First-principles data

According to r2SCAN+rVV10, tetragonal In(110) grown on orthorhombic Si2CN4(100) (remark: this method failed a lab check: work of separation) has a work of separation per unit area of 0.922 J/m². According to r2SCAN+rVV10, W(110) on corundum-type Al2O3(11−20) (remark: this method failed a lab check: a work of adhesion's change between two substrates) has an interface separation energy of 2.09 J/m², an effective work of adhesion min(W_sep, 2γ_metal) of 2.09 J/m² and a contact angle of 118 °. According to r2SCAN+rVV10, P42/mnm TiO2(110) on R-3c TeO3(12-32) has a work of separation per unit area of 0.460 J/m², a minimum atom–atom distance between film and substrate of 1.86 angstrom and an interface dipole potential step ΔV of -1.75 eV. At the r2SCAN+rVV10 level, hexagonal Mg(0001) grown on tetragonal NbRu(110) shows a work of separation per unit area of 2.76 J/m², a minimum atom–atom distance between film and substrate of 2.64 angstrom and a contact potential difference (CPD) of -0.687 eV. According to r2SCAN+rVV10, cubic ZrRh3(100) grown on monoclinic ZrTe3(001) has a work of separation per unit area of 2.33 J/m², a minimum atom–atom distance between film and substrate of 2.55 angstrom and a contact potential difference (CPD) of -0.151 eV. At the r2SCAN+rVV10 level, Pnma TiSi(210) on P4/mmm FeNi(001), fit 2 shows a work of separation per unit area of 4.47 J/m², a minimum atom–atom distance between film and substrate of 2.28 angstrom and a contact potential difference (CPD) of -0.0449 eV. According to r2SCAN+rVV10, P63/mmc Ti3SiC2(0001) on Pnma Ca2Si(001) (remark: this method failed a lab check: work of separation) has a work of separation per unit area of 1.87 J/m². At the r2SCAN+rVV10 level, hexagonal Ti(10-10) grown on orthorhombic CaB2O4(001), coincidence cell 2 (remark: this method failed a lab check: work of separation) shows a work of separation per unit area of 1.31 J/m². At the r2SCAN+rVV10 level, orthorhombic V6Si5(110) grown on cubic TiC(100) shows a work of separation per unit area of 2.89 J/m², a minimum atom–atom distance between film and substrate of 1.95 angstrom and a contact potential difference (CPD) of 0.322 eV. According to r2SCAN+rVV10, tetragonal TiAl3(001) grown on tetragonal Nb5Se4(110) has a work of separation per unit area of 1.94 J/m², a minimum atom–atom distance between film and substrate of 2.49 angstrom and a contact potential difference (CPD) of 0.529 eV. According to r2SCAN+rVV10, orthorhombic Cr3C2(001) grown on cubic Cu(111), coincidence cell 4 has a work of separation per unit area of 3.62 J/m², a minimum atom–atom distance between film and substrate of 2.25 angstrom and a contact potential difference (CPD) of -0.194 eV. According to r2SCAN+rVV10, cubic Ta(110) grown on orthorhombic NaAlF4(010) (remark: this method failed a lab check: work of separation) has a work of separation per unit area of 0.325 J/m².